Within r²SCAN+rVV10, α-BeSO4 is found to have a density of 2.59 g/cm³, an energy above competing phases of -174 meV/atom and a cohesive energy of 5.05 eV/atom. When it is measured, the density is 2.5 g/cm³ (tetragonal, 298 K).
Within r2SCAN, orthorhombic intermetallic TaCo47Ga16 (#42) is found to have a density of 9.09 g/cm³, an energy above competing phases of 20 meV/atom, a cohesive energy of 4.40 eV/atom and a states at Fermi level of 0.64 per eV per atom.
monoclinic WAg8Sb7S8 (#8) was studied in r²SCAN+rVV10, where its magnetic moment equals 0.0 μB/atom.
A neutral vacant Mn site in orthorhombic intermetallic Mn2Pt5Zn (#55) (Mn-rich conditions) was studied in r2SCAN, where its formation energy equals 2.7 eV.